Computed values

Calculations on Al on Zr's site next to Y on Zr's site in monoclinic ZrO2 (P21/c) (charge -1, spin 1/2, about C1 symmetry, nucleus: Zr with 7 O at 2.03 to 2.35 Å, 2.17 Å from the atom with the most spin) with r²SCAN on HSE06 geometries (remark: this charge is never the stable one; the isotropic part lacks core polarization; in a test radical the isotropic part was over 25% off the all-electron value) yield a Zr-91 spin-dipolar hyperfine constant A_dip (A∥ = A_iso + 2A_dip) of -0.85 MHz.
Calculations on the etch step (*O)3SiF + HF(g) → (*O)2SiF2 + *OH (HF breaking the Si-O back bond; biaxially strained by +4%) on SiO2(101) surface in the α-cristobalite phase with a silanol number of 4.9 OH/nm² (single silanols) (simulation box with 1.76 nm² in-plane area) with HSE06-D3(BJ)//r²SCAN+rVV10 with a ωB97M-V cluster correction (remark: r2SCAN+rVV10 missed its lab check on barriers; a higher saddle may lie on the way) yield an E(TS) − E(adsorbed reactants) of 1.68 eV, a transition-state energy minus the sum of the isolated reactant energies of 0.94 eV and a reverse barrier height of 1.21 eV.
With DFT (r2SCAN), we obtain for an O atom (of a hydroxyl; neighbours Ga at 1.94 Å (which has 4 O), Zn at 2.04 Å (4 O), Zn at 2.18 Å (2 O); H at 1.005 Å; 1.01 Å from the defect) at interstitial H (charge -1; as a hydroxyl; nearest metals Ga at 2.5 Å, Zn at 2.6 Å, Zn at 2.7 Å, Zn at 2.8 Å and Ga at 2.8 Å) in Ga-Zn-O in the amorphous phase (Ga:Zn at. ratio 1:2) (remark: not checked against measurements; a learned potential made the glass; metals trap two of the electrons, and in HSE06 such forms are almost never as stable as charge +1; without the cell's charged background, about 0.2 eV higher per unit of positive charge; with the core hole its sign may differ) an O 1s XPS binding energy shift (initial-state approximation) referenced to the mean of all O sites in the defect-free film of 1.15 eV and an initial-state oxygen 1s core-electron binding energy minus that of the same atom without the defect of 1.55 eV.
With DD-PBE0, we obtain for F_i in a-In-Zn-O (In:Zn = 5:1) (averaged across sites) (remark: a learned potential made the glass; not checked against measurements; a lower hop is often missed; one hop doesn't show how mobile it is) a minimum migration barrier for a single F hop in the -1 charge state of 0.99 eV.